crystal  case  theory  remark  result
an O vacancy in amorphous In-Zn oxide (In:Zn = 1:5)  150-atom sample no. 6  r²SCAN  a learned potential made the glass; not checked against measurements  mean energy over all O sites, relative to the most stable form found (charge +2, each only locally relaxed) 1.20 eV; standard deviation of the energy over all O sites (charge +2, each only locally relaxed) 0.52 eV
H interstitial in 3:1:1 (In:Ga:Zn) amorphous In-Ga-Zn oxide  sample #7, 168 atoms  r²SCAN  a learned potential made the glass; not checked against measurements  mean energy over all O sites, relative to the most stable form found (charge +1) 0.90 eV; standard deviation of the energy over all O sites (charge +1) 0.37 eV
H interstitial in amorphous In-Zn-O (In:Zn = 1:3)  sample #1, 153 atoms  r²SCAN  a learned potential made the glass; not checked against measurements  mean energy over all O sites, relative to the most stable form found (charge +1) 0.64 eV; standard deviation of the energy over all O sites (charge +1) 0.33 eV
H interstitial in 1:1:2 (In:Ga:Zn) amorphous In-Ga-Zn oxide  sample #8, 162 atoms  r²SCAN  a learned potential made the glass; not checked against measurements  mean energy over all O sites, relative to the most stable form found (charge +1) 0.71 eV; standard deviation of the energy over all O sites (charge +1) 0.33 eV
an O vacancy in amorphous In-Ga-Zn oxide (In:Ga:Zn = 3:2:1)  174-atom sample no. 7  r²SCAN  a learned potential made the glass; not checked against measurements  mean energy over all O sites, relative to the most stable form found (charge +2, each only locally relaxed) 1.33 eV; standard deviation of the energy over all O sites (charge +2, each only locally relaxed) 0.68 eV
H interstitial in 2:2:1 (In:Ga:Zn) amorphous In-Ga-Zn oxide  sample #1, 168 atoms  r²SCAN  a learned potential made the glass; not checked against measurements  mean energy over all O sites, relative to the most stable form found (charge +1) 0.80 eV; standard deviation of the energy over all O sites (charge +1) 0.39 eV
V_O in low-density a-InGaZnO4 (5.53 g/cm³)  sample #8, 168 atoms  r²SCAN  a learned potential made the glass; not checked against measurements  mean energy over all O sites, relative to the most stable form found (charge +2, each only locally relaxed) 1.41 eV; standard deviation of the energy over all O sites (charge +2, each only locally relaxed) 0.68 eV
an O vacancy in amorphous In-Ga-Zn oxide (In:Ga:Zn = 1:4:1)  174-atom sample no. 2  r²SCAN  a learned potential made the glass; not checked against measurements  mean energy over all O sites, relative to the most stable form found (charge +2, each only locally relaxed) 1.40 eV; standard deviation of the energy over all O sites (charge +2, each only locally relaxed) 0.74 eV
an O vacancy in amorphous In-Ga oxide (In:Ga = 1:1)  180-atom sample no. 2  r²SCAN  a learned potential made the glass; not checked against measurements  mean energy over all O sites, relative to the most stable form found (charge +2, each only locally relaxed) 1.47 eV; standard deviation of the energy over all O sites (charge +2, each only locally relaxed) 0.75 eV
oxygen vacancy in amorphous In–Zn–O (In:Zn = 2:1)  sample #5, 168 atoms  r²SCAN  a learned potential made the glass; not checked against measurements  mean energy over all O sites, relative to the most stable form found (charge +2, each only locally relaxed) 1.41 eV; standard deviation of the energy over all O sites (charge +2, each only locally relaxed) 0.61 eV
H interstitial in 5:1:3 (In:Ga:Zn) amorphous In-Ga-Zn oxide  sample #6, 168 atoms  r²SCAN  a learned potential made the glass; not checked against measurements  mean energy over all O sites, relative to the most stable form found (charge +1) 0.78 eV; standard deviation of the energy over all O sites (charge +1) 0.32 eV
interstitial H in amorphous In-Ga-Zn oxide (In:Ga:Zn = 2:3:1)  174-atom sample no. 6  r²SCAN  a learned potential made the glass; not checked against measurements  mean energy over all O sites, relative to the most stable form found (charge +1) 1.06 eV; standard deviation of the energy over all O sites (charge +1) 0.43 eV